First-principles data

InGaZnO4 (amorphous, quench rate = 3 K/ps), O atom (bonded to 2 In and 2 Zn; 3.95 Å from the defect) at interstitial H (charge -1; as a hydroxyl; nearest metals Ga at 2.4 Å, In at 2.5 Å, In at 2.8 Å, In at 3.2 Å and Zn at 3.3 Å) / LAK on r2SCAN geometries (remark: such values missed their lab check; a learned potential made the glass; it may ionize in a larger cell; metals trap two of the electrons, and in HSE06 such forms are almost never as stable as charge +1; includes a lasting rearrangement of the glass) / ¹⁷O NMR quadrupolar coupling parameter C_Q 1.14 MHz